harmonic transition-state theory on rev-vdW-DF2 gives the reaction cyclo[C(CH2)CCHCHCH]* → cyclo[C(CH)CCHCHCH]* + H* on Si-terminated PtSi(011) (axes b < a < c) precovered with 15.8 Si per nm² (1.58 nm² cell) (remark: this method missed its lab check on clean surfaces' barriers; the surface itself rearranges; the layer rearranges into a lower form than its reference; an adsorbed state may be short-lived; the layer rearranges into a higher form than its reference, and a lower one may exist; the search may have missed a lower arrangement of the layer) a log10 k_b (s⁻¹ per site, unit coverages) at 300 °C of 3.7.
PBEsol gives randomly distributed substitutional Ti on Al sites in tetragonal Al3Ti in #139 (D0_22, concentration 6.2/100 of all sites, i.e. 8% of the Al sublattice, initialized ferromagnetically) (remark: relaxed without spin) a D_calc of 3.54 g/cm^3 and a (V − V_perfect)/V_perfect at equal number of lattice sites (uncertainty ≥ 0.5 pp) of 1.0 %.